DFT results

interstitial O near the a-Al2O3/a-In3GaZn2O8 interface, host a-Al2O3, depth from interface 1: 1.3 Å, bonded neighbors: 2 O at q = +2, 3 Al at q = -2 | r²SCAN (remark: one site in one model; a metastable level in HSE06; the glass itself may hold the carrier; includes a wider rearrangement of the stack; the defect moves or rebonds away from this site; not converged with the cell's size; its depth differs with its charge; the same calculation in HSE06 missed its lab check) | 0/-1 CTL referenced to the VBM of amorphous In3GaZn2O8 0.92 eV
Hf-site In near the a-HfO2/a-In3GaZn2O8 interface, layer: amorphous HfO2, distance from interface 2: 2.1 Å, bonded atoms: 7 O | HSE (remark: one site in one model; involves a charge at which the stack's own anions bond to each other; this method missed its lab check) | +1/-1 CTL referenced to the VBM of amorphous In3GaZn2O8 1.22 eV | trap level (+1/-1) below EC of a-In3GaZn2O8 1.04 eV | +1/-1 CTL referenced to the VBM of amorphous HfO2 1.16 eV | trap level (+1/-1) below EC of a-HfO2 4.39 eV